PrAg2Si2 (I4/mmm, no. 139) by r2SCAN => average Bader volume per Pr atom 20.6 Å^3, average Bader volume per Ag atom 19.2 Å^3, average Bader volume per Si atom 18.8 Å^3
SrRhPtGa2 (P4/nmm) by r2SCAN => real permittivity ε′ at 633 nm -9.3, imaginary part of the relative permittivity at 633 nm 21
Ca3Y3Sn4 (Amm2, no. 38) by r2SCAN => average Bader volume per Ca atom 16.2 Å^3, average Bader volume per Y atom 24.2 Å^3, average Bader volume per Sn atom 43.6 Å^3
CuNiF5 (Immm, no. 71) by r2SCAN+U => average Bader volume per Cu atom 6.7 Å^3, average Bader volume per Ni atom 9.6 Å^3, average Bader volume per F atom 13.5 Å^3
Ta2Nb2Tc (I4/mmm, no. 139) by r2SCAN => plasma frequency 6.69 eV, rms electron group velocity at EF 6.41 ×10⁵ m/s, electrical resistivity times electron MFP 7.39 ×10⁻¹⁶ Ω m², min. plasma freq. 5.35 eV, plasma frequency along the direction where it is highest 7.27 eV, figure of merit ρλ along the optimal transport axis 6.20 ×10⁻¹⁶ Ω m²
CaCo3As2 (C2/m, no. 12) by r2SCAN => ρλ along the worst axis 43.9 ×10⁻¹⁶ Ω m², spin polarisation of the current 83 %
Yb2O2(CO3) (Cmcm, no. 63) by r2SCAN shifted to the HSE06 gap => n∞ 1.80, ε_inf 3.24, n at 589 nm 1.82, static electronic birefringence 0.137, birefringence at a wavelength of 589 nm 0.148, reciprocal dispersive power 54
K3Na2I3Br2 (I4/mmm) by r2SCAN shifted to the HSE06 gap + SOC => n∞ 1.67, ε_inf 2.78, n at 589 nm 1.70, static electronic birefringence 0.001, birefringence at a wavelength of 589 nm 0.001, reciprocal dispersive power 26